Q: What does HSE06 give for a neutral Zr antisite on the Nb site (Zr_Nb) in trigonal Zr4TiNbN6 (P3m1) (48-atom host supercell)?
A: The electronic density of states near the Fermi level (within about 0.4 eV) is 0.294 states/eV per atom.

Q: What does r²SCAN give for a neutral N vacancy (site 2 of 3) in Ti3Hf2C2N3 (Imm2) (50-atom cell)?
A: The electronic density of states near the Fermi level (within about 0.4 eV) is 0.329 states/eV per atom.